crystal	system	functional	result
diamond(100)-(2×1), with one H on each dimer atom	recoil ejection of H from the surface, 4.908 eV primary knock-on atom H in the topmost position, 1 H–C bond to the slab, directed along the normal toward vacuum, 1.01 nm² cell, 0 K, one simulation	r2SCAN molecular dynamics	force pulling the H back (at 1.88 fs) 4.16 eV/Å; force pulling the H back (at 4.46 fs) 2.88 eV/Å; force pulling the H back (at 8.46 fs) 0.83 eV/Å; force pulling the H back (at 14.17 fs) 0.32 eV/Å
tungsten (110) (clean starting surface, added hydrogen coverage 7.1 nm⁻²)	recoil ejection of H from the surface, single trajectory, topmost H bonded to 3 W atoms of the slab and given 3.254 eV of kinetic energy along the outward normal, 0.85 nm² supercell, T = 0 K	r2SCAN molecular dynamics	force pulling the H back (at 2.22 fs) 1.80 eV/Å; force pulling the H back (at 4.83 fs) 2.05 eV/Å; force pulling the H back (at 8.44 fs) 1.24 eV/Å; force pulling the H back (at 12.9 fs) 0.52 eV/Å; force pulling the H back (at 20.33 fs) 0.20 eV/Å